amorphous In-Ga-O with In:Ga = 1:2, O atom (bonded to 1 In and 2 Ga; 3.50 Å from the defect) at interstitial H (charge +1; as a hydroxyl; nearest metals Ga at 2.5 Å, In at 2.9 Å, In at 2.9 Å, Ga at 3.0 Å and Ga at 3.2 Å) by DFT (r2SCAN) (remark: not checked against measurements; a learned potential made the glass; the structure isn't a minimum in HSE06; without the cell's charged background, about 0.2 eV higher per unit of positive charge; with the core hole its sign may differ) → initial-state O 1s binding energy relative to the average for oxygen in the defect-free film -0.41 eV, O 1s BE shift (initial state only, same atom, defective minus pristine) -0.02 eV